Calculated properties

Within r2SCAN+D3(BJ), tetradymite-type Sb2SeTe2 [R-3m] is found to have a formation enthalpy of -0.20 eV atom⁻¹.